First-principles data

Calculations on NaPd3H2 (space group P4/mmm) with the RPA on the volume (on PBEsol's orbitals) yield a volume by the RPA of 11.22 Å³ per atom.
Calculations on Ti2MnRh (space group Fm-3m) with r²SCAN yield a bulk modulus of 207 GPa.
With r²SCAN, we obtain for Ag2CdSiO4 (space group I-4) a density of 6.56 g/cm³, an energy above competing phases of 73 meV/atom and a cohesive energy of 4.32 eV/atom.
With r2SCAN+rVV10, we obtain for TlPbSe2 (space group Cmcm) a density of 7.82 g/cm³, an energy above competing phases of 91 meV/atom and a cohesive energy of 3.14 eV/atom.